Computed values

Compound, Symmetry, Theory, Result, expt.
Cl2Cu2O, "Fddd, No. 70", r²SCAN+rVV10, ρ 4.18 g/cm³; energy relative to competing phases 9 meV/atom; cohesive energy (E_coh) 3.54 eV per atom, density 4080 kg/m³
As3Rh4Sr, "P4/mmm, No. 123", r²SCAN, ρ 8.28 g/cm³; energy relative to competing phases -5 meV/atom; cohesive energy (E_coh) 4.78 eV per atom; electronic density of states at the Fermi level N(EF) 0.36 per eV per atom, -
Y4Co5, C2/m, PBE, ρ 6.35 g/cm³; energy relative to competing phases -2 meV/atom; cohesive energy (E_coh) 4.85 eV per atom; electronic density of states at the Fermi level N(EF) 0.80 per eV per atom, -
CrO3Tl, "Pnma, No. 62", r²SCAN, ρ 9.14 g/cm³; energy relative to competing phases 141 meV/atom; cohesive energy (E_coh) 4.41 eV per atom, -
As2CaTl2, "R-3m, No. 166", r²SCAN+rVV10, ρ 7.11 g/cm³; cohesive energy (E_coh) 3.10 eV per atom; electronic density of states at the Fermi level N(EF) 0.07 per eV per atom, -
Cl6LiScTl2, "Fm-3m, No. 225", r²SCAN+rVV10, ρ 4.58 g/cm³; energy relative to competing phases -8 meV/atom; cohesive energy (E_coh) 3.80 eV per atom, "Cl6LiScTl2 (phase not stated): density 4.43 g/cm³ (single crystal, undoped)"
padmaite (BiPdSe), -, PBE, ρ 9.38 g/cm³; energy relative to competing phases -5 meV/atom; cohesive energy (E_coh) 3.32 eV per atom; electronic density of states at the Fermi level N(EF) 0.43 per eV per atom, density 9.86 g/cm³ (padmaite)
MnSbZn, "R3m, No. 160", r²SCAN, ρ 6.56 g/cm³; cohesive energy (E_coh) 2.47 eV per atom; electronic density of states at the Fermi level N(EF) 0.297 per eV per atom, "MnSbZn (ZrSiSe type, P4/nmm): density 7.11 g/cm³ (refined occupancies Mn 0.889, Zn 0.942, X-ray diffraction)"
SmIrAl4Si2, P4/mmm, PBE, ρ 5.81 g/cm³; electronic density of states at the Fermi level N(EF) 0.24 per eV per atom, -
H4LuY, "P4/mmm, No. 123", r²SCAN, ρ 6.72 g/cm³; cohesive energy (E_coh) 3.74 eV per atom; electronic density of states at the Fermi level N(EF) 0.20 per eV per atom, -
SrBi2, Cmcm, r²SCAN, ρ 8.20 g/cm³; energy relative to competing phases 8 meV/atom; cohesive energy (E_coh) 2.82 eV per atom; electronic density of states at the Fermi level N(EF) 0.29 per eV per atom, -
FeO6Y3, "Cmc21, No. 36", PBE, ρ 5.14 g/cm³; energy relative to competing phases 15 meV/atom; cohesive energy (E_coh) 6.62 eV per atom, -
Bi2Si2O7, C2/m, r²SCAN, ρ 6.38 g/cm³; energy relative to competing phases 53 meV/atom; cohesive energy (E_coh) 5.31 eV per atom, -
CsF6KZr, "P3m1, No. 156", r²SCAN, ρ 3.85 g/cm³; energy relative to competing phases 34 meV/atom; cohesive energy (E_coh) 5.05 eV per atom, -
Ag2Cl4Pd, "Cmce, No. 64", r²SCAN, ρ 4.66 g/cm³; energy relative to competing phases 2 meV/atom; cohesive energy (E_coh) 2.80 eV per atom, -
Cs2F6Pb, "P63mc, No. 186", r²SCAN, ρ 5.21 g/cm³; cohesive energy (E_coh) 3.69 eV per atom, -